First-principles data

crystal  space group  theory  remark  result
Cs2CuGaI6  Fm-3m  PBE  -  ΔHf -0.9 eV atom⁻¹
ordered Si0.5Sn0.5  Pm-3m, cubic  PBEsol  doubtful: it includes the strain energy of another functional's geometry  ΔHf 0.4 eV atom⁻¹
Cd4SnSiO8  C2/m  PBEsol  -  V/N 13 Å³/atom
Co2 Ir1 Ni1  P4/mmm, tetragonal  PBEsol  -  DOS within ~0.2 eV of EF 1.488 states/eV per atom; mean carrier speed at the Fermi energy 2.586 10⁵ m/s; spin polarization near the Fermi level -36.95 %; maximum local spin moment 1.671 Bohr magnetons